Calculated properties

Crystal  Case  Method  Remark  Smallest-magnitude principal value of the ²⁹Si hyperfine tensor [MHz]  ²⁹Si principal hyperfine coupling constant (intermediate in magnitude) [MHz]  ²⁹Si HF tensor principal value A_ii (largest in magnitude) [MHz]
Si-I  Cd_{Si}, charge +1, spin 3/2, about Td symmetry, nucleus: Si with 3 Si at 2.33 Å and 1 Cd at 2.58 Å, 2.58 Å from the atom with the most spin, mean of 4 alike  HSE06  the isotropic part lacks core polarization  -5.45  -5.45  -42.1